r2SCAN predicts that Sc3AsS in P21/m, monoclinic has a density of 3.940 g/cm3, a mean NN distance of 2.592 angstrom, an a-axis length of 7.308 angstrom, a length of lattice vector b of 3.699 angstrom, a length of lattice vector c of 7.598 angstrom and a β (conventional cell) of 96.97 degrees.
r²SCAN+rVV10 predicts that Ga substituting for Pt (next to 4 Au and 8 Pt) in CrPt6Au in P4/mmm (1 in 24) has a D(E) averaged from about 0.4 eV below to about 0.4 eV above EF of 0.947 states/eV per atom, a spin polarisation in the vicinity of the Fermi level of 27.72 % and a max. atomic spin moment ms of 2.892 Bohr magnetons.
PET-OMat-S (machine-learned potential) gives Au3Ba4 in C2/m, monoclinic a Hill shear modulus of 6.82 GPa, an isotropic Young's modulus in the Voigt–Reuss–Hill (VRH) scheme of 18.25 GPa, a Voigt-Reuss-Hill Poisson ratio ν_VRH of 0.339, an aggregate compressional wave velocity VP of 2.123 km s⁻¹, a transverse sound velocity vt of the polycrystalline aggregate of 1.049 km s⁻¹ and a θD from elastic constants of 99.56 K.
r2SCAN predicts that an In3Se(11-20) slab in R-3m, rhombohedral (9.8 Å film) has a D(E) averaged from about 0.2 eV below to about 0.2 eV above EF of 0.362 states/eV per atom.
optB88-vdW gives TiN a D(E) averaged from about 0.4 eV below to about 0.4 eV above EF of 0.430 states/eV per atom.
r²SCAN-L predicts that Au substituting for Sn in Sr3Sn2O7 in Cmcm (1 in 4) (remark: doubtful: it includes the strain energy of another functional's geometry) has a substitutional energy of 6.18 eV.
PBEsol predicts that a Ga3FeNb2(10-10) slab in P63/mmc, hexagonal (13.1 Å film) has a surface energy γ of 1.83 J m-2.
TM gives an Ag2Pd6Pt(100) slab in C2/m, monoclinic (8.3 Å film) (remark: doubtful: it includes the strain energy of another functional's geometry) a surface energy γ of 1.95 J m-2.
HSE06 gives a La2MgCa(110) slab in P4/mmm, tetragonal (5.7 Å film) a theoretical band gap Eg of 0.00 eV.
optPBE-vdW gives the (100) surface of SrCaAg in I4mm (9.5 Å film) a work function Φ of 3.21 eV.
AM05 predicts that Pd2MnHf3 in P4mm, tetragonal has a magnetization M of 0.53 μ_B/atom.
PBEsol predicts that SnCo4Sc5 in P4/mmm, tetragonal has an incompressibility of 111 GPa.
HSE06 predicts that an Au5YLa4(110) slab in P4/mmm, tetragonal (7.8 Å film) has a theoretical band gap Eg of 0.00 eV.
PBEsol predicts that a Co4Ir3(11-20) slab in R3m, rhombohedral (3.9 Å film) has a surface energy γ of 2.98 J m-2.
r²SCAN+D3(BJ) gives ZrNbSn2Te7Se in Pm a D(E) averaged from about 0.4 eV below to about 0.4 eV above EF of 0.373 states/eV per atom and a ΔH_mix relative to ZrNbSn2Te8 (Pm) and ZrNbSn2Se8 (Pm) of -11.44 meV/atom.
HSE06 gives an Ag6Pd2Pt(100) slab in C2/m, monoclinic (16.9 Å film) a theoretical band gap Eg of 0.00 eV.